Simulation summary

Q: What does RPBE give for a C dangling bond (backed by three Si, a C adatom over a second-layer C) near the interface of SiO2 on the polar faces of 4H-SiC (0.5 Å into the amorphous SiO2 from interface 1, the Si face, (0001), of 4H-SiC against SiO2, total charge 0, reaction: C• + H2 → C-H + H) (remark: one path at one site in one model; the released atom ends up bonded, not free; the same calculation in HSE06 missed its lab check)?
A: The initial-state energy relative to the isolated neutral dangling bond and gas-phase H2 is 0.31 eV, the apparent activation energy relative to the separated neutral dangling bond and gas-phase H2 is 0.84 eV, the energy change from the isolated neutral dangling bond and gaseous H2 to the final state is -1.53 eV and the reaction energy from isolated reactants to isolated products is 0.13 eV.